HSE06@PBE gives Sr2Pb2O3S in No. 42 (-0.8% biaxial strain in the (001) plane) a calculated minimum direct band gap of 1.423 eV. HSE06@PBE gives Na4MoWO8 in No. 216 a calculated minimum direct band gap of 6.431 eV.